DFT results

PBEsol gives AlZn (I41/amd) a volume per atom of 15.3 Å^3/atom.